Calculated properties

We ran r2SCAN ΔSCF on r2SCAN+rVV10 geometries on a surface O atom (bonded to 4 La; 0.8 Å below the adsorbate-free surface's top heavy atom) beside reacted HCOOH (split into CHO2 (on La) and H (on O)) on clean (0001) surface of hexagonal La$_2$O$_3$ (at a coverage of 0.83/nm²) (remark: its lab check passed, but had no case like this; the substrate's O line converged slowly; other products may be lower; a little less sure, as it converged slowly) and found that its core-level O 1s binding-energy shift (relative to the substrate's own line) is -0.11 eV and its final-state (screening) part of the O 1s shift (relative to the substrate's own line) is 0.16 eV.
We ran DFT (r2SCAN) on Y$_{Zr}$-N$_{O}$ in ordered Hf$_{0.5}$Zr$_{0.5}$O$_2$ in Pc (polar orthorhombic phase, alternating Hf/Zr (001) layers, charge state +2, O site coordinated by 2 Hf (2.04–2.13 Å) and 1 Zr (2.17 Å)) (remark: such values missed their lab check) and found that its initial-state O 1s binding-energy shift from the perfect crystal (one atom 3.8 Å from the defect's centre, the higher in value of 2 sorts there) is 0.54 eV, its initial-state O 1s binding-energy shift from the perfect crystal (one atom 4.0 Å from the defect's centre) is 0.17 eV, its initial-state O 1s binding-energy shift from the perfect crystal (one atom 4.4 Å from the defect's centre) is 0.49 eV and its initial-state O 1s binding-energy shift from the perfect crystal (one atom 4.6 Å from the defect's centre) is 0.51 eV.
When H$_{i}$-F$_{O}$ in zirconium orthosilicate in I4$_1$/amd (charge +1, spin 1/2, about C1 symmetry, nucleus: O with 1 Si at 1.61 Å and 2 Zr at 2.20 to 2.23 Å, 2.2 Å from the atom with the most spin) is calculated with r2SCAN on HSE06 geometries (remark: this charge is never the stable one; the sign means little, as η is near 1), the quadrupole coupling eQVzz/h of ¹⁷O is 2.52 MHz.
We ran HSE06 on r2SCAN geometries on an O atom (neighbours Ga at 1.86 Å (which has 4 O), Ga at 1.91 Å (4 O), In at 2.10 Å (5 O); 1.48 Å from the defect) at an O vacancy (charge +2; the missing O was bonded to 1 In and 2 Ga; nearest metals Ga at 1.9 Å, In at 2.0 Å, Ga at 2.2 Å, In at 2.9 Å and Ga at 3.6 Å) in amorphous In-Ga-Zn oxide (In:Ga:Zn = 2:3:1) (remark: such values missed their lab check; a learned potential made the glass; includes a lasting rearrangement of the glass) and found that its quadrupole coupling C_Q of ¹⁷O is 4.53 MHz and its field-gradient asymmetry η is 0.43.
We ran r2SCAN+rVV10//rev-vdW-DF2 on CH$_3$CH$_2$I on MeCp-covered Ru(0001) (MeCp coverage 1.9 nm⁻²) (periodic surface cell of 1.59 square nanometres) (remark: the same calculation in rev-vdW-DF2 missed its lab check on clean surfaces) and found that its adsorption energy (negative if bound) is -1.37 eV.
When an O atom (bonded to 2 In and 2 Zn; 3.77 Å from the defect) at interstitial H (charge +1; as a hydroxyl; nearest metals Zn at 2.4 Å, Zn at 2.5 Å, Zn at 2.6 Å, In at 2.7 Å and Zn at 3.0 Å) in amorphous In-Zn-O with In:Zn = 1:2 is calculated with LAK on r2SCAN geometries (remark: such values missed their lab check; a learned potential made the glass), the quadrupole coupling C_Q of ¹⁷O is -2.20 MHz.
We ran DFT (r2SCAN) on a Zn atom (bonded to 4 O; 3.49 Å from the defect) at interstitial H (charge -1; as H on metal; nearest metals Zn at 1.7 Å, Zn at 1.7 Å, Ga at 2.5 Å, Ga at 3.1 Å and Ga at 3.3 Å) in amorphous Ga-Zn-O with Ga:Zn = 2:1 (remark: such values missed their lab check; a learned potential made the glass; usually not the lowest form at this charge; includes a lasting rearrangement of the glass; the sign means little, as η is near 1) and found that its quadrupole coupling C_Q of ⁶⁷Zn is -13.7 MHz and its field-gradient asymmetry η is 0.97.
When the third transition state in the aqueous cleavage of the Si-N bond of Si(OH)3-NHSiH3 (a cluster model of silicon nitride) by water (4 further explicit waters, in pure water, associative path; at this point: 2 H transfers) is calculated with B3LYP-D4/C-PCM, the Si-N distance (bond to the leaving group) is 1.981 Å and the magnitude of the imaginary frequency is 750 cm-1.